Computed values

grain-boundary Al in fcc Cu, S11 (332)[1-10] symmetric tilt boundary, one solute atom per 1.20 nm² by DFT-r2SCAN (remark: this method missed its lab check) → segregation energy from a substitutional site in bulk Cu (negative if bound) (most stable site) -0.12 eV